formula  case  method  remark  net s spin on the atom (in its PAW sphere) [electrons]
a-InGaZnO4 at a low density of 4.75 g/cm³  H atom (neighbours Ga at 1.56 Å (which has 3 O); nearest O at 2.77 and 2.97 Å) at an O vacancy holding one H (charge 0; as H on metal; the missing O was bonded to 1 Ga and 2 Zn; nearest metals Ga at 1.7 Å, Zn at 2.8 Å, Zn at 2.8 Å, In at 3.0 Å and In at 3.6 Å)  LAK on r²SCAN geometries  a learned potential made the glass; this form is never the stable one in HSE06  0.005